First-principles data

crystal  space group  functional  result
YMnSi2  Pnma, no. 62  DFT (r2SCAN)  theoretical Eg 0.00 eV
HfZrTiNi3PdAs4  Pm  DFT (r2SCAN)  Vzz at the Hf nucleus -12.6 ×10²¹ V/m²; asymmetry parameter of the electric field gradient at Hf 1; unsigned quadrupole coupling constant (QCC) of Hf 1027 MHz; highest zero-field quadrupole resonance frequency of the Hf nuclei 197 MHz; Vzz at the Zr nucleus -3.36 ×10²¹ V/m²; asymmetry parameter of the electric field gradient at Zr 0.18
Ba2InGa3  Cm, no. 8  DFT (r2SCAN)  ωp 2.19 eV; rms band velocity at the Fermi level 5.42 ×10⁵ m/s; product of resistivity and mean free path 58.4 ×10⁻¹⁶ Ω m²; minimum unscreened plasma frequency 1.78 eV; largest principal plasma frequency 2.55 eV; best-axis ρλ 43.6 ×10⁻¹⁶ Ω m²
Hf2Ru3Sn  P4/mmm, no. 123  DFT (r2SCAN)  ε1 at 633 nm 11; imaginary part of the dielectric function at 633 nm 19